Calculated properties

- cadmium zinc selenide (Cd₂ZnSe₃), (110) film, ~8 Å slab cut parallel to {21-30} of the hexagonal parent structure, with S occupying the outermost Se sites: HSE ionization potential 6.49 eV
- V3Ir5 [Amm2]: r²SCAN lattice constant a 4.331 Å, lattice constant b 5.433 Å, lattice constant c 9.329 Å
- ordered Ga₀.₅Al₀.₅P₀.₇₅As₀.₂₅ [Cmm2]: HSE volume 21.0 Å³/atom
- barium cobalt fluoride (BaCo₂F₆) [P3̄1m], (112̄0) surface plane, slab thickness = 5.3 Å: HSE surface energy 0.42 J/m2
- TaCrGe, (10-10) film, about 12 Å thick (on the ordered crystal's own axes), with W for the outermost Ta: HISS magnetic moment 0.49 μB/atom
- Ir-Co-Pt-Al compound Ir₂Co₂PtAl₅ [C2/m], neutral missing aluminum atom (next to 6 Al, 3 Co, 3 Ir and 2 Pt), 30-atom supercell: r²SCAN mean outward shift of the defect site's first shell of neighbours -0.019 Å, largest shift of a host atom 0.074 Å
- La2Ir3RhGe4 [P-4m2], neutral H interstitial, 30-atom cell, from the pure elements: GAM (remark: doubtful: it includes the strain energy of another functional's geometry) formation energy 0.49 eV
- L21 AlNi₂Ta, (110) surface plane, slab thickness = 10.5 Å: GGA-PBEsol calculated band gap 0.00 eV [lab value: bulk AlNi2Ta (Heusler, Fm-3m): band gap 0 eV (a metal, no gap)]
- chalcopyrite SnZnAs₂, tellurium-for-zinc substitution, 1/8 substitution: HSE (remark: doubtful: the moment doesn't fit the electron count, so bands are partly filled on this k-mesh) calculated gap between filled and empty levels 0.000 eV, net spin moment of the cell 0.750 μB, largest spin moment on one atom 0.199 μB
- chromium fluoride (CrF₅) [Pbcm]: PBEsol+DMFT largest lasting moment of a d shell in the paramagnet 1.002 μB, largest instantaneous moment of a d shell 1.678 μB
- Sr2O5I [C2], (001) surface, 5.6 Å film: BEEF-vdW (remark: doubtful: it includes the strain energy of another functional's geometry) surface energy 0.53 J/m2
- SrCuBi [R3m], (11-20) surface, 4.6 Å film: r2SCAN+SOC electron affinity 2.35 eV
- tantalum silicide (TaSi₂) [P3₁12], gold-for-tantalum substitution, 1/9 substitution: SCAN+rVV10 (remark: doubtful: it includes the strain energy of another functional's geometry) substitution energy 3.50 eV
- Ni5O8 [C2/m]: vdW-DF2 (remark: not the ground state) magnetic moment 0.29 μB/atom
- BaPt2CuAu2 [Cccm]: GGA-PBEsol formation energy -0.37 eV/atom
- Ti-Co-Al compound Ti₂Co₃Al₃ [P4mm], neutral missing aluminum atom (12-fold site), 32-atom supercell: r²SCAN mean outward shift of the defect site's first shell of neighbours -0.018 Å, largest shift of a host atom 0.124 Å
- yttrium nickel silicide (YNi₁₁Si) [C2/m], neutral missing nickel atom (next to 8 Ni and 2 Si), 26-atom supercell: r2SCAN+rVV10 density of states within about 0.4 eV of the Fermi level 0.967 states/eV per atom, spin polarisation near the Fermi level -54.99 %, net spin moment of the cell 10.22 μB, largest spin moment on one atom 0.689 μB
- Fe-Co compound Fe₂Co [I4/mmm], neutral missing cobalt atom, 27-atom supercell: GGA-PBEsol density of states within about 0.4 eV of the Fermi level 0.725 states/eV per atom, spin polarisation near the Fermi level -36.46 %, net spin moment of the cell 60.79 μB, largest spin moment on one atom 2.718 μB
- Sn₂Pt₃SeS₉ [Cm]: rev-vdW-DF2 (remark: doubtful) electron effective mass 0.84 m_e
- cesium vanadium iodide (CsVI₃) [P6₃/mmc], (101̄0) surface plane, slab thickness = 20.7 Å: mBEEF (remark: not the ground state) ionization potential 4.21 eV
- rubidium potassium selenide (RbKSe₅) [Cm], (010) surface plane, slab thickness = 16.8 Å: HSE (remark: doubtful: the cells may differ in a second way, such as a distortion that only some of them made, so their differences needn't come from the stated change) ionization potential 4.73 eV
- potassium iron molybdenum oxide (KFeMo₂O₈) [P3̄m1], (101̄0) surface plane, slab thickness = 9.8 Å: GGA-PBEsol electron affinity 5.27 eV
- yttrium molybdenum nitride (YMoN₃) [C2/c]: DSH calculated band gap 3.20 eV
- Al₈Ru₃CoTa₂Ti₂ [Fmm2]: PET-OMat-S (machine-learned potential) bulk modulus 121 GPa
- SnGe4O9 [C2], neutral Sn interstitial, 28-atom cell: r²SCAN largest shift of a host atom 0.929 Å
- Sc-In compound Sc₃In₅ [Cmmm], neutral missing indium atom (site 3 of 3), In-rich environment, 32 atoms per supercell: GGA-PBEsol formation energy 1.68 eV
- cobalt palladium zirconium silicide (CoPd₃Zr₂Si₄) [C222]: PET-OMat-S (machine-learned potential) formation energy -0.78 eV/atom
- Sc4BBi2 [I4/mmm], (001) surface, 15.0 Å film: r²SCAN work function 2.95 eV
- zirconium nickel silicide (ZrNi₂Si₂) [I4/mmm]: PBEsol+DMFT largest lasting moment of a d shell in the paramagnet 0.053 μB, largest instantaneous moment of a d shell 0.966 μB
- Fe5Rh [C2/m]: MGGAC magnetic moment 2.49 μB/atom
- bcc Fe [Im-3m], Li substituting for Fe, 1 in 32: MACE-MPA-0 (machine-learned potential) substitution energy 1.01 eV
- tantalum manganese silicide (Ta₄MnSi) [P4/mcc], (101) surface plane, slab thickness = 3.9 Å: GGA-PBEsol density of states within about 0.2 eV of the Fermi level 0.959 states/eV per atom